| Compound | Space group | lab value | Functional | Remark | Formation energy per atom [eV/atom] |
|---|---|---|---|---|---|
| PtNiGe2 (platinum nickel germanide) | Pmn21 | - | revPBE | doubtful: it includes the strain energy of another functional's geometry | -0.34 |
| MnFeB8 (manganese iron boride) | C2/m | - | PET-OMat-S (machine-learned potential) | - | -0.20 |
| Pt-Cu compound PtCu | Pm-3m | - | DFT-LDA | - | -0.09 |
| LuSbP | C2 | - | vdW-DF-cx | doubtful: it includes the strain energy of another functional's geometry | -0.74 |
| SrMg2 Laves phase | - | formation enthalpy = -21.3 kJ/mol (Laves phase) | r2SCAN+D3(BJ) | doubtful: it includes the strain energy of another functional's geometry | -0.11 |
| Au-Pd-Sn compound AuPdSn2 | P3m1 | - | DFT (PBEsol) | - | -0.40 |
| Pb2SnCd2Te5 (lead tin cadmium telluride) | R3m | - | DFT-LDA | - | -0.30 |
| Hf2Si3C3Sn2 | R3m | - | rev-vdW-DF2 | - | 0.38 |
| Re2SSe3 | P3m1 | - | DFT (PBE) | doubtful: it includes the strain energy of another functional's geometry | -0.11 |
| TiO2 (titanium oxide) | P3221 | TiO2 (phase not stated): formation enthalpy = -939.7 kJ/mol (298.15 K) | DFT (PBEsol) | doubtful | -3.01 |
| Cr2GeO4F2 | Pnma | - | r2SCAN meta-GGA | not the ground state | -2.46 |
| Ca2TiRuO6 (calcium titanium ruthenium oxide) | I4/m | - | DFT (PBE) | - | -2.46 |
| NiGeAs | F-43m | - | DFT-LDA | - | -0.18 |
| PtTeSe | P3m1 | - | optB88-vdW | - | -0.32 |
| VTa2NbC4 (vanadium tantalum niobium carbide) | Pmm2 | - | DFT-LDA | - | -0.61 |
| Nd2NiO4 | I4/mmm | - | DFT (PBE) | - | -2.59 |